Simulation summary

With transition-state theory on r²SCAN+rVV10, we obtain for HfCl4 adsorbed on a full inhibitor layer of acetic acid (bound by AcOH + OH* → C2H3O2* + H2O; 4.1 per nm²), less one molecule per cell, on amorphous TiO2 surface with an OH density of 4.1 nm⁻² (at a gas pressure of 10 Pa, in a 1.46 nm² simulation cell) (remark: not checked against measurements; one patch of a glass that a learned potential made; with estimated vibrations) a log₁₀ of the equilibrium fractional surface coverage of the undissociated molecule at 250 °C, reactions excluded of -1.7.
Calculations on the ligand transfer F* + AlCl2(CH3) → Cl* + AlFCl(CH3), which hands Cl to a top Hf atom (originally bonded to 5 F and 1 O) on am-HfO2 with 6.7 F per nm² of surface (1.19 nm² slab cell) with RPBE//r²SCAN+rVV10 (remark: r2SCAN+rVV10 missed its lab check on barriers; a higher saddle may lie on the way; one patch of a glass that a learned potential made; the surface is metastable, as it has a lower form; this method's largest rise lies between other states) yield an activation energy E_a, referenced to the adsorbed state of 0.38 eV, a relative energy of the transition state, with the separated reactants as zero of -0.49 eV, a reverse barrier from the adsorbed products of 0.35 eV and an overall energy barrier, desorption included (largest energy rise from any state to any later state) of 0.93 eV.
Calculations on the reaction Ru(tmm)(CO)3 → Ru(tmm)(CO)2* + CO* (Ru(tmm)(CO)3 = tricarbonyl(trimethylenemethane)ruthenium) on bare Ir(111) (1.02 nm² cell, gas at 10 Pa) with transition-state theory on r²SCAN+rVV10 (remark: this method missed its lab check on sticking probabilities; the adsorbed molecule has a nearly broken bond) yield a log10 of the net turnover frequency in s⁻¹ at 150 °C, neglecting competing reactions of 4.2, a log10 of the net turnover frequency in s⁻¹ at 250 °C, neglecting competing reactions of 4.2, a log10 of the net turnover frequency in s⁻¹ at 350 °C, neglecting competing reactions of 4.1 and a log10 of the net turnover frequency in s⁻¹ at 450 °C, neglecting competing reactions of 3.9.
Calculations on 4-atom zinc cluster on the (111) surface of silicon, each top Si atom capped by one H (prior to any reaction with the substrate) with r²SCAN+rVV10 (remark: this method missed its lab check) yield an energy of the heaped or upright form less the flat-lying form of -0.36 eV.
With LAK on r²SCAN geometries, we obtain for a Ga atom (bonded to 4 O; 3.37 Å from the defect) at an O vacancy holding one H (charge -1; as H on metal; the missing O was bonded to 1 In, 2 Ga and 1 Zn; nearest metals Zn at 1.5 Å, Ga at 1.8 Å, Ga at 2.1 Å, Zn at 2.6 Å and In at 3.6 Å) in a-InGaZnO (In:Ga:Zn = 2:3:1) (remark: such values missed their lab check; a learned potential made the glass; metals trap two of the electrons, and in HSE06 such forms are almost never as stable as charge +1) a C_Q (e²qQ/h) of ⁷¹Ga of -14.4 MHz.
With HISS, we obtain for O_i in indium gallium zinc oxide (InGaZnO4) (No. 10) (cation-ordered cell, M = 1 μB at charge -1, M = 0 μB at charge -2) (remark: one charge is never the lowest (negative U); such values missed their lab check) an energy released on relaxing charge state -1 from the equilibrium geometry of charge state -2 to its own of 1.48 eV, a Huang–Rhys factor in charge state -1, starting from the geometry of charge state -2 of 54, an effective phonon energy ħΩ in charge state -1, along the -1/-2 configuration coordinate of 24 meV, an energy released on relaxing charge state -2 from the equilibrium geometry of charge state -1 to its own of 2.03 eV, a Huang–Rhys factor in charge state -2, starting from the geometry of charge state -1 of 65 and an effective phonon energy ħΩ in charge state -2, along the -1/-2 configuration coordinate of 29 meV.
Calculations on an O atom (bonded to 2 In and 2 Zn at 2.03 to 2.26 Å) in a-InGaZnO (In:Ga:Zn = 4:2:3) (melt-quench model no. 4, without defects) with HSE06 on r²SCAN geometries (remark: such values missed their lab check; a learned potential made the glass) yield a ¹⁷O C_Q of 2.63 MHz.
With r²SCAN + Boltzmann transport with a constant relaxation time, we obtain for intermetallic ScAgSn (No. 189) (r²SCAN geometry) (remark: this method missed its lab check on Hall coefficients for a constant mean free path; so anisotropic that a polycrystal's value can lie far from the mean) an ordinary Hall coefficient R_0 at 295 K in a weak field parallel to a (negative for electron-like carriers) of -11.8 ×10⁻¹⁰ m³/C, a R_H (ordinary, B → 0, B ∥ c, T = 295 K, negative if electron-like) of 66.0 ×10⁻¹⁰ m³/C and a directional mean of the ordinary Hall coefficient for ω_cτ ≪ 1 at 295 K (R_H < 0 for electrons) of 14.1 ×10⁻¹⁰ m³/C.